Within PET-MAD-S 1.6 (machine-learned potential), Al2Hf5C3 in R-3m, #166 is found to have a Hill-averaged shear modulus GH of 114.8 GPa, an E_Hill of 271.3 GPa, an elastic modulus C11 of 308.3 GPa, an elastic modulus C12 of 58.25 GPa, an elastic modulus C13 of 79.06 GPa and an elastic modulus C33 of 234.7 GPa.
Within PBEsol, SrCaAsBr in P4/mmm (remark: doubtful) is found to have a Hill-averaged shear modulus GH of 23.41 GPa, an E_Hill of 58.92 GPa, an elastic modulus C11 of 67.79 GPa, an elastic modulus C12 of 38.09 GPa, an elastic modulus C13 of 10.05 GPa and an elastic modulus C33 of 115.4 GPa.
Within MEAM (force field), PdFe in R-3m, #166 is found to have a Hill-averaged shear modulus GH of 47.57 GPa, an E_Hill of 130.5 GPa, an elastic modulus C11 of 292.8 GPa, an elastic modulus C12 of 161.7 GPa, an elastic modulus C13 of 114.6 GPa and an elastic modulus C33 of 203.1 GPa.
IrRh2Sn in I4/mmm was studied in PET-MAD-S 1.6 (machine-learned potential), where its Hill-averaged shear modulus GH equals 90.56 GPa, its E_Hill equals 238.5 GPa, its elastic modulus C11 equals 297.4 GPa, its elastic modulus C12 equals 164.2 GPa, its elastic modulus C13 equals 173.2 GPa and its elastic modulus C33 equals 340.6 GPa.
TlAg3Se2 in C2/m was studied in MACE-MPA-0 (machine-learned potential), where its Hill-averaged shear modulus GH equals 8.70 GPa, its E_Hill equals 23.88 GPa, its maximum zone-centre vibrational frequency of the computational cell equals 160.5 1/cm, its isotropic Poisson ratio (VRH) equals 0.373, its polycrystalline P-wave velocity equals 2.371 km/s and its speed of sound (shear waves, polycrystal) equals 1.068 km/s.
Within PET-MAD-S 1.6 (machine-learned potential), Sn2Pb2Au in Aea2, #41 is found to have a Hill-averaged shear modulus GH of 8.71 GPa and an E_Hill of 24.55 GPa.
Cu2InGaW4O16 in C2 was studied in CHGNet 0.3.0 (machine-learned potential), where its Hill-averaged shear modulus GH equals 33.75 GPa, its E_Hill equals 91.33 GPa, its maximum zone-centre vibrational frequency of the computational cell equals 765.2 1/cm, its ΔE_mix vs. C2/c CuInW2O8 and C2/c CuGaW2O8 equals 5.387 meV atom⁻¹, its isotropic Poisson ratio (VRH) equals 0.353 and its polycrystalline P-wave velocity equals 4.416 km/s.
Within PET-OMAD-S (machine-learned potential), NbTaLi2O6 in R3, #146 is found to have a Hill-averaged shear modulus GH of 34.73 GPa, an E_Hill of 91.79 GPa, a ΔE_mix vs. R-3 LiNbO3 and R-3 LiTaO3 of 1.604 meV atom⁻¹, an isotropic Poisson ratio (VRH) of 0.322, a polycrystalline P-wave velocity of 4.790 km/s and a speed of sound (shear waves, polycrystal) of 2.456 km/s.